DFT results

When CC(O)CHCO* dissociation into OCCHCO* and C* on Rh(100) is calculated with harmonic transition-state theory on r²SCAN+rVV10//rev-vdW-DF2 (remark: the same calculation in rev-vdW-DF2 missed its lab check on barriers), the log10 of the rate constant of the forward reaction in s⁻¹ at 200 °C is 5.3, the log10 of the rate constant of the forward reaction in s⁻¹ at 300 °C is 6.8, the log10 of the rate constant of the forward reaction in s⁻¹ at 400 °C is 7.9 and the log10 of the reverse reaction rate per site in s⁻¹ at unit coverages and 300 °C is 0.1.